{"formula": "Sr₃Ti₄Mn₂O₁₅", "sg": "#12", "xc": "r2SCAN meta-GGA", "maximum local spin moment [μB]": 2.870}
{"formula": "Zn₃STe₂", "sg": "#21", "case": "+1.2% biaxial strain in the (001) plane", "xc": "DFT (PBEsol)", "atomic volume [Å^3/atom]": 24.9}